First-principles data

r2SCAN+rVV10 gives As2Se3 (P-1) a calculated single-layer band gap of 2.05 eV and a calculated smallest direct gap of the isolated layer of 2.08 eV. r2SCAN with HSE06 band edges predicts that the O vacancy in rhombohedral MgSn(BO₃)₂ (R3̄) (defect formation energy minimized over growth conditions) (remark: further charges may be stable) has a defect formation energy at the valence band maximum (q = +2) of -2.91 eV, a defect formation energy at the valence band maximum (q = +1) of 0.12 eV and a defect formation energy at the valence band maximum (q = 0) of 2.75 eV. r2SCAN predicts that a (0 0 1)-oriented surface of tetragonal Sr₃Sc₂O₅Te (P4/mmm) (terminated by half a layer of Te, with Sr beneath) has a depth of empty surface states below the conduction band minimum of 0.92 eV and an isotropic surface stress f (tensile positive) of 0.5 N/m. HSE06 gives a (1 1 1)-oriented surface of cubic ZrCoBi intermetallic (F4̄3m) (Zr-terminated, with Co beneath, from the bulk band edges) an electron affinity of 2.6 eV. HSE06 predicts that a (0 1 0)-oriented surface of monoclinic indium titanium oxide In₂Ti₂O₇ (C2/m) (In-terminated, with 2 O beneath, from the bulk band edges) has an electron affinity of 3.2 eV. r2SCAN+rVV10 with HSE06 band edges predicts that the Te vacancy in tetragonal Zn₂TeSe (I4̄2d) (defect formation energy minimized over growth conditions) has an energy of defect formation with the Fermi level at the gap centre of 2.34 eV. r2SCAN+rVV10 with HSE06 band edges gives Te on the Cd site in tetragonal cadmium zinc telluride CdZnTe₂ (P4̄m2) a ZPL energy for hole capture by the -1 charge state of 1.36 eV, a structural relaxation energy after a defect of charge -1 captures a hole of 0.69 eV, an average phonon energy for hole capture in charge state -1 of 8 meV, a lower bound to the Huang-Rhys S factor for hole capture at a centre in charge state -1 of 89.5, a classical barrier for nonradiative hole capture in charge state -1 of 0.16 eV and a free-to-bound emission peak (radiative hole capture, initial q = -1) of 0.67 eV. r2SCAN with HSE06 band edges predicts that S substituting for O in monoclinic calcium metaphosphate (Cc) (position 4a, x/a = 0.32, y/b = 0.4, z/c = 0.37) (remark: further charges may be stable) has a zero-phonon line (ZPL) for electron capture at q = +1 of 6.21 eV, a Franck-Condon shift d_FC for capture of an electron by a center of charge +1 of 1.19 eV, a mean energy of the phonons coupled to electron capture by a center of charge +1 of 82 meV, a classical energy barrier to non-radiative electron capture by the defect in charge state +1 of 5.30 eV, a vertical emission energy for radiative electron capture by the +1 state of 5.02 eV and a FWHM at room temperature of the luminescence from electron capture by a centre of charge +1 of 0.77 eV.